DFT results

crystal	system	theory	remark	mean energy change of the reaction on going from zero to this coverage [eV]
Ge(111) bearing one Cl per top Ge atom, following adsorption of 9.6 Cl per nm²	reaction Cl(g) → Cl(surface), simulation cell with a 1.25 nm² cross-section parallel to the surface	rev-vdW-DF2//r2SCAN+rVV10	r2SCAN+rVV10 missed its lab check on metals; a rebuilt layer, which a real surface needn't reach	-2.52
initially bare Si(100), with buckled dimers (p(2×2)), after adsorbing 6.8 N per nm²	reaction N(g) → N(surface), 1.18 nm² cell	rev-vdW-DF2//r2SCAN+rVV10	r2SCAN+rVV10 missed its lab check on metals; a rebuilt layer, which a real surface needn't reach	-6.38